Calculated properties

orthorhombic Ca₂MgAsP [Cmc2₁]; r2SCAN shifted to the HSE06 gap; refractive index at long wavelengths: 2.72; electronic permittivity: 7.37; refractive index at 589 nm: 3.06; birefringence at long wavelengths: 0.032; birefringence at 589 nm: 0.034; onset of direct absorption at 1 per μm: 2.40 eV
cubic Tl₄CdU₃O₁₂ (thallium cadmium uranium oxide) [Im3̄m]; r2SCAN shifted to the HSE06 gap with spin–orbit coupling; refractive index at long wavelengths: 2.32; electronic permittivity: 5.36; refractive index at 589 nm: 2.42; Abbe number: 15; onset of direct absorption at 1 per μm: 3.09 eV; computed onset above band gap: 0.42 eV
tetragonal Hf₂Pt₂InBi intermetallic [I4̄2d]; r2SCAN shifted to the HSE06 gap with spin–orbit coupling; refractive index at long wavelengths: 4.10; electronic permittivity: 16.8; refractive index at 589 nm: 5.36; birefringence at long wavelengths: 0.030; birefringence at 589 nm: 0.184; onset of direct absorption at 1 per μm: 1.35 eV
monoclinic CsGdP₄O₁₂ [P2₁/c]; r2SCAN shifted to the HSE06 gap; refractive index at long wavelengths: 1.60; electronic permittivity: 2.56; refractive index at 589 nm: 1.61; birefringence at long wavelengths: 0.007; birefringence at 589 nm: 0.008; Abbe number: 92